- B4 ZnO, Cu-for-Zn substitution, charge 0, spin 1/2, about Cs symmetry, nucleus: Zn with 4 O at 1.96 to 1.99 Å, 3.17 Å from the atom with the most spin, mean of 2 alike: r2SCAN on HSE06 geometries (remark: its structure isn't quite that of the measured centre; the isotropic part lacks core polarization) isotropic hyperfine coupling constant of ⁶⁷Zn -2.67 MHz, ⁶⁷Zn anisotropic hyperfine constant b (A∥ = a + 2b) -0.48 MHz
- monoclinic Ga1 In1 O4 Zn1 [P2/m], Zn-on-Ga antisite defect adjacent to a N-for-O substitution, Ga and Zn ordered in rows, charge +3, spin 1/2, on the O site with 1 Ga and 3 In at a mean 2.15 Å, about C1 symmetry, nucleus: Zn with 4 O at 1.94 to 2.19 Å, 3.01 Å from the atom with the most spin: HSE (remark: the isotropic part lacks core polarization) isotropic hyperfine coupling constant of ⁶⁷Zn 12.0 MHz, ⁶⁷Zn anisotropic hyperfine constant b (A∥ = a + 2b) 1.39 MHz